* SnV4CGe4 (I-4m2): DFT (r2SCAN) volume 20.5 Å³ per atom
* orthorhombic bismuth sulfide (Pccn, No. 56), +2.4% biaxial strain in the (001) plane, other dimensions held: MACE-MPA-0 (machine-learned potential) energy relative to the unstrained cell 5.189 meV/atom, mean in-plane stress, positive in tension 1.067 GPa
* B2 RuV, at 12 GPa: SCAN calculated band gap 0.00 eV; vs measured: RuV (CsCl type, Pm-3m) at ambient pressure: band gap = 0 eV (a metal, no gap)
* tetragonal Al₃Cu₆NbTi₂ (P4/mmm, No. 123), -0.5% biaxial strain in the (001) plane: hybrid DFT (HSE06) density of states within about 0.4 eV of the Fermi level 0.385 states/eV per atom, spin polarisation near the Fermi level 3.12 %, largest spin moment on one atom 0.864 μB, energy relative to the unstrained cell 0.110 meV/atom, mean in-plane stress, positive in tension -0.480 GPa
* orthorhombic hafnium oxide (Pbcn, No. 60), +0.75% uniaxial strain along [001]: GLLB-SC calculated band gap 7.87 eV; vs measured: unstrained HfO2 (phase not stated): band gap = 5.68 eV (approximate value)
* orthorhombic Sn₃HgTeSe₃ (Amm2, No. 38): DFT-PBEsol formation energy -0.33 eV per atom
* cubic ZnAu₂Sc (Fm3̄m, No. 225): HSE12s density of states within about 0.2 eV of the Fermi level 0.405 states/eV per atom, mean Fermi velocity 9.094 10⁵ m/s
* monoclinic ZrSn₂HfS₈ (C2/m, No. 12): DFT (r2SCAN) density 4.462 g/cm³, mean distance to the nearest neighbour 2.552 Å, lattice constant a 12.80 Å, lattice constant b 7.343 Å, lattice constant c 7.339 Å, β of the conventional cell 124.5 °
* hexagonal InVO₃ (P6₃/mmc, No. 194): PBEsol+SOC magnetic moment 0.40 μB per atom
* In4NP2As (Pmm2): DFT (LDA) calculated band gap 0.00 eV
* AlB2-type niobium diboride (P6/mmm, No. 191), +1.2% biaxial strain in the (10-10) plane: DFT (LDA) density of states within about 0.2 eV of the Fermi level 0.346 states/eV per atom, mean Fermi velocity 8.127 10⁵ m/s, energy relative to the unstrained cell 5.402 meV/atom, mean in-plane stress, positive in tension 7.802 GPa
* orthorhombic In₃GaZn₂Ba₆ (Immm, No. 71): optB88-vdW (remark: doubtful: it includes the strain energy of another functional's geometry) formation energy -0.42 eV per atom
* triclinic C₆H₈B₂O₄ (P1̄, No. 2): TM (remark: doubtful: it includes the strain energy of another functional's geometry) formation energy -0.70 eV per atom
* Pd7Pb (Fm-3m): DFT (r2SCAN) lattice constant a 7.975 Å, density 12.47 g/cm³, mean distance to the nearest neighbour 2.820 Å, shortest distance from Pb to its first shell of neighbours 2.820 Å, longest distance from Pb to its first shell of neighbours 2.820 Å
* tetragonal Pt₄Cu₃Co (P4/mmm, No. 123): DFT-PBEsol density of states within about 0.2 eV of the Fermi level 0.860 states/eV per atom, spin polarisation near the Fermi level -23.80 %, largest spin moment on one atom 1.934 μB
* Sc2Rh4Cu2B (I4/mmm): MACE-MPA-0 (machine-learned potential) shear modulus (Hill average) 50.04 GPa, Young's modulus (Hill average) 136.2 GPa, elastic constant C11 282.4 GPa, elastic constant C12 84.70 GPa, elastic constant C13 128.2 GPa, elastic constant C33 225.1 GPa